DFT results

Compound; Symmetry; System; Theory; Remark; Result
the gas-phase dissociative ionization e⁻ + SiH2(NMe3) → SiH2⁺ + NMe3 + 2 e⁻; -; -; CCSD(T)//ωB97X-D3(BJ); not checked against measurements; thermochemical threshold at 0 K 10.52 eV
gas-phase reaction SiMe3(hmds) → SiMe3 + hmds; -; hmds: bis(trimethylsilyl)amido; PBE0-D3(BJ); not checked against measurements; "bond-breaking enthalpy at 298 K 434.9 kJ mol⁻¹; ΔrS(298 K, 1 bar) 235 J/(mol K)"
aqueous-phase oxidation of Ga(OH)2(H2O)-PH2 (a model cluster for GaP) with Br2 at the Ga-P bond; -; 1 M etchant, +3 explicit H2O, multi-step oxidation; ωB97M-V/SMD//B3LYP-D4; "this method missed its lab check; includes the metal's uptake of water; the metal may hold too few waters"; "Gibbs free energy of association of the separated reactants into the reactant complex at 25 °C 10.1 kJ mol⁻¹; Gibbs energy of the first intermediate relative to the separated reactants (with the bond whole and no new group other than water on the metal after the oxidant has split, 25 °C) -136.1 kJ/mol; Gibbs energy of the second intermediate relative to the separated reactants (with the bond whole and no new group other than water on the metal after the oxidant has split, 25 °C) -152.7 kJ/mol; Gibbs energy of the third intermediate relative to the separated reactants (with the bond whole and a new group other than water on the metal after the oxidant has split, 25 °C) -164.3 kJ/mol; ΔG(TS4) vs. separated reactants (Ga–P cleavage, 25 °C) -157.0 kJ mol⁻¹; relative Gibbs energy of the post-reaction complex (25 °C, separated reactants as zero) -270.6 kJ mol⁻¹"
regular O atom near the a-SiO2/a-InGaZnO4 interface; -; 1.2 Å into the amorphous InGaZnO4 from interface 2, total charge +1, reaction: O-H → H on another O, sought towards the channel's middle; r²SCAN + harmonic transition-state theory; "one path at one site in one model; only H's modes are counted; no tunnelling; not checked against measurements"; "reverse H/D kinetic isotope effect at 125 °C 3.7; reverse H/D kinetic isotope effect at 400 °C 2.3"
the reaction Rh(C2H4)2(Cp)* → Rh(cyclo[CCHCHCHCH])(C2H4)2* + H* on Rh(211); -; -; RPBE//rev-vdW-DF2; this method puts whole depositions too far uphill; reaction energy with each species adsorbed separately -1.43 eV
reaction 2 Co(EtCp)2(g) + 1/2 Si2Cl6(g) → Co2Si(s) + 23/6 cyclo[C(CHCH3)CHCHCHCH](g) + 7/12 C2H4(g) + 3 HCl(g); -; -; r²SCAN+rVV10//rev-vdW-DF2; this method missed its lab check, putting depositions too far uphill; "reaction energy from total electronic energies 5.95 eV; Gibbs reaction energy at 200 °C, all gases at 1 bar each 1.76 eV; Gibbs reaction energy at 300 °C, all gases at 1 bar each 0.99 eV; Gibbs reaction energy at 400 °C, all gases at 1 bar each 0.23 eV"
Hf0.5Zr0.5O2:Y,Nb (12.5 and 12.5 cat%, respectively) in the monoclinic P21/c phase; -; relaxed lattice parameters and positions (zero stress), one Hf12Zr12Y4Nb4O64 SQS, no configurational averaging; r2SCAN meta-GGA; not checked against measurements; ΔE vs. Pca2_1 -35.4 meV per formula unit
single Mn atom on freestanding monolayer 1H-TaS2 with an O_S substitutional defect in the upper face; -; -; rev-vdW-DF2; "not checked against measurements; assumes that the spin changes freely"; "penetration barrier from above, relative to the landing site 2.74 eV; through-sheet diffusion barrier from below, starting at the landing site 2.80 eV"
α-cristobalite SiO2(101) surface with 4.9 single silanol groups per nm²; -; band of the symmetric C-H stretch of CH3 bonded to O (2 modes per cell) at the reacting site after the step O-H* + Si(nPr)(OMe)3 → O-Si(nPr)(OMe)2* + MeOH, cell covering 1.6 square nanometres; r²SCAN+rVV10; "such values missed their lab check in r2SCAN+rVV10; the product may have lower forms"; "lowest harmonic frequency in the band 3004 cm⁻¹; harmonic wavenumber of the highest mode in the band 3016 cm⁻¹; vibrational wavenumber (harmonic, probing field normal to the surface) 3007 cm⁻¹; infrared absorption wavenumber (harmonic approx., in-plane field) 3014 cm⁻¹"
F substituting for one Si atom at a depth of 3.1 Å in Si-terminated C54 TiSi2(111); -; a < b < c setting; BEEF-vdW on rescaled rev-vdW-DF2 geometries; "the same calculation in rev-vdW-DF2 missed its lab check on pure metals; the clean surface is partly reconstructed"; "incorporation energy of F in place of Si (F supplied by gaseous HF minus ½ H2, displaced atom going to crystalline Si) 1.66 eV; segregation energy relative to the equivalent site 4.4 Å below the surface (negative if this site is favored) -0.43 eV"
clean Ru(0001); -; adsorbed product of the step SiH2Cl* → SiH2* + Cl* (earlier: SiH2Cl2 dissociates at its bond to Cl), at a coverage of 0.99/nm²; r²SCAN on r²SCAN+rVV10 geometries; "two H had left the Si atom beforehand, which the equation doesn't show; the product may have lower forms"; work function of the adsorbate-covered surface 4.98 eV
wurtzite aluminum nitride; P63mc; Vac_Al-H_i pair, charge +1, spin 3/2, about Cs symmetry, nucleus: Al with 4 N at 1.87 to 1.89 Å, 1.89 Å from the atom with the most spin, mean of 2 alike; HSE06 hybrid DFT; "a state with opposed spins is lower; the ground state is unsure"; "²⁷Al nuclear quadrupole coupling constant (NQCC) 4.23 MHz; ηQ 0.16; N↑ − N↓ in the atom's Voronoi cell 0.000 electrons; net s-electron spin within the atom's projector augmented-wave sphere -0.003 electrons; net p-electron spin within the atom's projector augmented-wave sphere -0.006 electrons; integrated d spin density inside the atomic PAW sphere 0.004 electrons"
amorphous Si3N4 with 4.3 NH2 and 4.3 NH per 100 Å² of surface; -; "reaction [C4H7O2]* + MoCl5 → Cl* + [C4H7O2]MoCl4 at a full inhibitor layer of butanoic acid (bound by nPrCOOH + NH2* → C4H7O2* + NH3; 4.3 per nm²), less one molecule per cell,, cell footprint 1.16 nm²"; r²SCAN+rVV10; "not checked against measurements; its edge-sharing tetrahedra may be unusually reactive; one patch of a glass that a learned potential made; the separated products may be too high; the slab has a lower form"; energy of the separated products relative to the separated reactants 0.08 eV
Mo(110) with adsorbed CH3C(CH2)CH3; -; -; rev-vdW-DF2; this method missed its lab check; "ΔE_ads (negative for stable adsorption) -1.60 eV; reaction energy of formation from gaseous CH4 and gaseous H2 1.70 eV"
oxidation of In(OH)2(H2O)-PH2 (cluster representation of InP) at its In–P bond by the aqueous H2O2/H3O⁺ system; -; extra explicit H2O: 3, etchant: 1 M and preassociated, oxidation: multistep; PBE0-D3(BJ)/SMD//B3LYP-D4; "this method missed its lab check; includes the metal's uptake of water; the metal may hold too few waters"; "Gibbs free energy of association of the separated reactants into the reactant complex at 25 °C -60.9 kJ mol⁻¹; Gibbs energy of the first transition state relative to the separated reactants (P-O forms, O-O breaks and 2 H transfers, 25 °C) 34.0 kJ/mol; Gibbs energy of the first intermediate relative to the separated reactants (with the bond whole and no new group other than water on the metal after the oxidant has split, 25 °C) -356.1 kJ/mol; Gibbs energy of the second intermediate relative to the separated reactants (with the bond whole and a new group other than water on the metal after the oxidant has split, 25 °C) -358.1 kJ/mol; Gibbs free energy of TS3 (In-O bond formation) relative to the separated reactants at 25 °C -336.9 kJ mol⁻¹; Gibbs energy of the third intermediate relative to the separated reactants (with the bond whole and a new group other than water on the metal after the oxidant has split, 25 °C) -352.3 kJ/mol"
gaseous MoEtCl4⁺; -; triplet, rearranged, cation of: tetrachloro(ethyl)molybdenum; ωB97X-D3(BJ); -; vibrational zero-point energy 1.975 eV